{"formula": "reaction Rh(CH2CHCH2)(CO)2(g) + 1/2 NH3(g) → Rh(s) + 5/6 CH3CHCH2(g) + 1/2 HCN(g) + 2 CO(g) + 1/2 H2(g)", "xc": "ωB97M(2) with measured sublimation enthalpies", "remark": "the same calculation in ωB97M-V missed its lab check", "ΔH(298 K) of reaction [eV]": 1.09}
{"formula": "reaction Ru(C2H5)Cp(CO)2(g) → Ru(s) + 3/2 C2H4(g) + 2 C2H2(g) + 2 CO(g)", "xc": "ωB97M-V with measured sublimation enthalpies", "remark": "this method missed its lab check", "ΔH(298 K) of reaction [eV]": 5.24}
{"formula": "net reaction Mo(PF3)6(g) + 2SiCl4(g) + 4H2(g) = MoSi2(s) + 6PF3(g) + 8HCl(g)", "xc": "ωB97M-V with measured sublimation enthalpies and rev-vdW-DF2's formation energy of the solid", "remark": "this method missed its lab check", "ΔH(298 K) of reaction [eV]": 6.92}
{"formula": "reaction Ir(MeCp)(chd)(g) + 41/3 O2(g) → Ir(s) + 12 CO2(g) + 25/6 H2(g) + 10/3 H2O(g)", "case": "chd: 1,3-cyclohexadiene", "xc": "CCSD(T) with measured sublimation enthalpies", "ΔH(298 K) of reaction [eV]": -59.73}
{"formula": "reaction [RuF5]2(g) + 14 SiH2Cl2(g) → Ru2Si3(s) + 5 SiCl2F2(g) + 6 SiHCl3(g) + 11 H2(g)", "xc": "ωB97M(2) with measured sublimation enthalpies and rev-vdW-DF2's formation energy of the solid", "remark": "the same calculation in ωB97M-V missed its lab check", "ΔH(298 K) of reaction [eV]": -26.07}
{"formula": "reaction NiCp(NO)(g) + 1/2 Si2Cl6(g) + 9/2 H2(g) → NiSi(s) + CpH(g) + 3 HCl(g) + NH3(g) + H2O(g)", "xc": "ωB97M(2) with measured sublimation enthalpies and rev-vdW-DF2's formation energy of the solid", "remark": "the same calculation in ωB97M-V missed its lab check", "ΔH(298 K) of reaction [eV]": -1.59}
{"formula": "the reaction 1/2 [RhCl(PF3)2]2(g) + 4/3 Al(CH3)3(g) → RhAl(s) + 1/3 AlCl3(g) + 2 PF3(g) + 4 CH3(g)", "xc": "ωB97M(2) with measured sublimation enthalpies and rev-vdW-DF2's formation energy of the solid", "remark": "the same calculation in ωB97M-V missed its lab check", "ΔH(298 K) of reaction [eV]": 4.96}
{"formula": "Ta(s) growth from the gas-phase reactants TaCl5 + 5 AlI3 with 5 AlClI2 and 5/2 I2 as gaseous by-products", "xc": "CCSD(T) with measured sublimation enthalpies", "ΔH(298 K) of reaction [eV]": 3.52}
{"formula": "reaction Mo(PhEt)2(g) + 8 N2H4(g) → Mo(s) + 16 HCN(g) + 18 H2(g)", "case": "PhEt: ethylbenzene", "xc": "CCSD(T) with measured sublimation enthalpies", "ΔH(298 K) of reaction [eV]": 11.57}
{"formula": "reaction of gaseous Ni(CH2CHCH2)2 with 2 SiH4(g) to give solid NiSi2, 3 C2H2(g) and 6 H2(g)", "xc": "ωB97M-V with measured sublimation enthalpies and rev-vdW-DF2's formation energy of the solid", "remark": "this method missed its lab check", "ΔH(298 K) of reaction [eV]": 3.42}
{"formula": "the reaction TiBr4(g) + 6 SiHCl3(g) → TiSi2(s) + 4 SiCl4(g) + 4 HBr(g) + 2 HCl(g)", "xc": "ωB97M-V with measured sublimation enthalpies and rev-vdW-DF2's formation energy of the solid", "remark": "this method missed its lab check", "ΔH(298 K) of reaction [eV]": 3.44}
{"formula": "reaction 3 Ir(acac)(CO)2(g) + 5 SiH3CH3(g) → Ir3Si5(s) + 3 CH3C(O)CHCCH2(g) + C2H4(g) + 9 CO(g) + 29/2 H2(g)", "case": "acac: acetylacetonate", "xc": "CCSD(T) with measured sublimation enthalpies and rev-vdW-DF2's formation energy of the solid", "ΔH(298 K) of reaction [eV]": 8.72}